Computed values

Ta in Im-3m, 1/2⟨111⟩ screw dislocation, Burgers vector 1/2⟨111⟩, line along ⟨111⟩, dipole array with cores 25 Å apart by PBEsol (remark: not checked against measurements) => core energy (core radius b) 0.199 eV/Å